r2SCAN+rVV10 run on Ba4AlSe5 (P-1) finished: formation energy per atom = -2.01 eV atom⁻¹
r2SCAN run on Ba3Sr2Sc4WO13 (P4/mmm) finished: formation energy per atom = -3.25 eV atom⁻¹
r2SCAN run on Sc2NbGaC2 (P63/mmc) finished: formation energy per atom = -0.74 eV atom⁻¹
r2SCANh run on Ag15InAl16Te8S24 (P1) finished: formation energy per atom = -0.80 eV atom⁻¹